First-principles data

La$_{2}$Y$_{2}$Sn$_{2}$O (I4/mmm, no. 139)
functional: DFT (PBEsol)
N(E) within ~0.2 eV of E$_{F}$: 1.048 states/eV per atom
modulus of rigidity (Hill average): 37.07 GPa
VRH Young's modulus: 95.29 GPa
elastic stiffness c11: 135.3 GPa
elastic stiffness c12: 57.65 GPa
elastic stiffness c13: 41.14 GPa

CaGa$_{2}$TiO$_{6}$ (R3, no. 146)
functional: r2SCAN meta-GGA
ρ: 5.031 g/cm3
mean nearest-neighbour distance: 1.961 Å
a-axis length: 5.185 Å
lattice constant c: 13.75 Å
mean bond length between the Ga site and its 6 nearest neighbours: 2.008 Å

Pt$_{2}$PdGe (Fmmm, no. 69), keeping the Pt$_{2}$NiGe lattice
functional: DFT (PBEsol)
mean nearest-neighbour distance: 2.500 Å
mean bond length between the Pd site and its 2 nearest neighbours: 2.444 Å

Ti$_{4}$Ru (R-3m, no. 166)
functional: r2SCAN meta-GGA
V/N: 15.9 Å³/atom

LuHfNO$_{2}$ (I2$_{1}$2$_{1}$2$_{1}$, no. 24)
functional: MACE-MPA-0 (machine-learned potential)
compression modulus: 193 GPa

InGa$_{3}$P$_{3}$As (R3m, no. 160)
functional: HSE12s
computed band-gap energy: 1.17 eV

KGeP (P6$_{3}$mc, no. 186)
functional: HSEsol
computed band-gap energy: 1.30 eV

TaW$_{2}$N$_{3}$ (R32, no. 155)
functional: HSE06 hybrid DFT
remark: doubtful: it includes the strain energy of another functional's geometry
mixing energy relative to WN and TaN in the P-6m2 structure: -4.846 meV per atom

Li2HgSiSe4 (I-4)
functional: OFR2
computed minimum direct band gap: 2.158 eV

PbSc$_{2}$HfO$_{6}$ (R3, no. 146)
functional: r2SCAN meta-GGA
electron effective mass: 1.09 m_0

Zr$_{2}$Nb$_{2}$AlGa (Cmcm, no. 63)
functional: DFT-LDA
remark: doubtful: it includes the strain energy of another functional's geometry
ΔH$_{f}$: -0.37 eV/atom

Hf$_{3}$SiC (Pm-3m, no. 221)
functional: r2SCAN meta-GGA
wavenumber of the lowest-lying optical phonon at the Brillouin zone centre (negative if imaginary): -70.61 1/cm